We ran r2SCAN+rVV10 on HfCl4 adsorbed on a full inhibitor layer of aniline (bound by aniline → C6H6N* + H*; 2.7 per nm²) on bare NiSi(010) slab cut from the Pnma cell with b as its shortest edge (A = 1.13 nm² per cell) (remark: not checked against measurements; the slab has a lower form) and found that its adsorption energy for molecular (undissociated) adsorption, negative if favourable is -1.23 eV.

When Mo(CO)6 adsorbed on a full inhibitor layer of hexafluoroacetylacetone (enol) (bound by Hhfac + NH2* → C5HO2F6* + NH3; 1.7 per nm²) on amorphous Si3N4 with 4.3×10¹⁴ cm⁻² NH2 and 4.3×10¹⁴ cm⁻² NH (A = 1.16 nm² per cell) is calculated with transition-state theory on HSE06-D3(BJ)//r2SCAN+rVV10 (remark: not checked against measurements; one patch of a glass that a learned potential made; the slab has a lower form; with estimated vibrations), the log10 of the first-order rate constant for molecular desorption in s⁻¹ at 150 °C is 12.9.

When an O atom (bonded to 3 Ga; 3.23 Å from the defect) at an O vacancy holding one H (charge +1; as H on metal; the missing O was bonded to 2 In and 2 Ga; nearest metals In at 2.2 Å, Ga at 2.4 Å, Ga at 2.4 Å, In at 2.8 Å and Ga at 3.4 Å) in amorphous indium-gallium oxide (1:1 In:Ga) is calculated with HSE06 on r2SCAN geometries (remark: such values missed their lab check; a learned potential made the glass), the ¹⁷O C_Q is 5.33 MHz.

When the gas-phase silylation Cu(iPr-amd) + SiH4 → Cu(SiH3) + HiPr-amd (HiPr-amd: N,N'-diisopropylacetamidine, iPr-amd: N,N'-diisopropylacetamidinate) is calculated with transition-state theory with Eckart tunneling on ωB97M-V//ωB97X-D3(BJ) (remark: not checked against measurements; the pair may be trapped as a complex), the log10 of the high-pressure-limit rate constant (cm³ molecule⁻¹ s⁻¹) at 100 °C is -14.2, the log10 of the high-pressure-limit rate constant (cm³ molecule⁻¹ s⁻¹) at 200 °C is -14.1, the log10 of the high-pressure-limit rate constant (cm³ molecule⁻¹ s⁻¹) at 300 °C is -14.0 and the log10 of the high-pressure-limit rate constant (cm³ molecule⁻¹ s⁻¹) at 400 °C is -13.8.